Compound, Space group, Case, Functional, Remark, Result
InAl₅N₆, P31m, -, PW91, doubtful: it includes the strain energy of another functional's geometry, InN–AlN mixing energy (P63mc endmembers as reference) 23.60 meV/atom
PtNi₃Y₄Sb₄, P-43m, -, SevenNet-l3i5 (machine-learned potential), -, compression modulus 99 GPa
SnBi₂NiO₆, R3, "neutral Bi vacancy (site 1 of 2), 30-atom cell", PBEsol, -, mean outward NN displacement Δr around the defect 0.324 Å; max. displacement of host atoms 0.690 Å
Al₄GaInP₆, C222, "neutral Li interstitial defect, 24-atom cell", PBE+D3(BJ), -, theoretical largest spacing between adjacent energy levels near the Fermi level 1.535 eV; theoretical energy gap between occupied and unoccupied states 0.000 eV